clean Y2O3(111) surface of the bixbyite phase, ligand transfer O* + NbCl5 → O-NbCl4* + Cl*, which hands Cl to a top Y atom (originally bonded to 5 O), cell area 1.94 nm² | r2SCAN+rVV10 | Cl-Y distance at the transition state (a bond that the reaction forms) 2.77 Å | Nb-O distance at the transition state (a bond that the reaction forms) 1.78 Å | Nb-Cl distance at the transition state (a bond that the reaction breaks) 3.68 Å | lower bound on the transition state's imaginary frequency 71 cm-1